Calculated properties

When the (Y_Al–v_Al) defect complex in wurtzite AlN (charge 0, spin 3/2, about Cs symmetry, nucleus: N with 3 Al at 1.87 to 1.90 Å and 1 Y at 2.61 Å, 3.46 Å from the atom with the most spin) is calculated with r2SCAN on HSE06 geometries (remark: in a test radical the isotropic part was over 25% off the all-electron value), the isotropic ¹⁴N hyperfine coupling a is 7.80 MHz and the axial ¹⁴N hyperfine coupling b (A∥ = a + 2b) is 3.91 MHz.
We ran PBEsol on HSE06 geometries on Be on B's site in h-BN [P63/mmc] (at the measured lattice, charge 0, spin 1/2, about C2v symmetry, nucleus: N with 3 B at 1.44 to 1.47 Å, 4.45 Å from the atom with the most spin) and found that its isotropic ¹⁴N hyperfine coupling a is 2.15 MHz, its axial ¹⁴N hyperfine coupling b (A∥ = a + 2b) is 4.58 MHz and its net spin on the atom (in its Voronoi cell) is 0.090 electrons.